DFT results

Formula & Case & Functional & Remark & Result \\
\hline
SiH2I2 adsorbed on dried amorphous SiO2, with strained, exposed Si and 1.4 free OH per nm² & coverage 0.69 per nm², intact & rev-vdW-DF2//r2SCAN+rVV10 & the same calculation in r2SCAN+rVV10 missed its lab check; one small patch, and a learned potential made the glass; the surface is metastable, as it has a lower form; at best metastable, as a reacted form is lower in r2SCAN+rVV10 & E$_{slab}$+ads − E$_{slab}$ − E$_{ads}$,free -0.60 eV \\
HBr adsorbate on Si(111) with a complete Si–H termination layer & coverage 0.87 × 10¹⁴ cm⁻², molecular state & CCSD(T)-corrected RPA+rSE//r2SCAN+rVV10 & not checked against measurements & E$_{slab}$+ads − E$_{slab}$ − E$_{ads}$,free -0.13 eV \\
adsorbed H$_2$O$_2$ on a fluorinated α-Al$_2$O$_3$ (0001) surface carrying 15.3 bridging F atoms per nm² & coverage 0.73 × 10¹⁴ cm⁻², molecular state & RPBE-D3//r2SCAN+rVV10 & not checked against measurements & E$_{slab}$+ads − E$_{slab}$ − E$_{ads}$,free -0.17 eV \\
MoO$_2$Cl$_2$ on NH-precovered Mo(110) (10.7 NH/nm²) & A = 1.12 nm² & optB88-vdW//rev-vdW-DF2 & the same calculation in rev-vdW-DF2 missed its lab check on clean surfaces; the layer rearranges into a higher form than its reference, and a lower one may exist & chemisorption or physisorption energy (negative if bound) -2.73 eV \\
HfCp(NMe2)3 adsorbed on chlorinated monoclinic HfO2(-111), with 2.3 terminal Cl and 6.9 bridging Cl per nm² & coverage 0.76 × 10¹⁴ cm⁻², molecular state & HSE06-D3//r2SCAN+rVV10 & not checked against measurements & E$_{slab}$+ads − E$_{slab}$ − E$_{ads}$,free -0.92 eV \\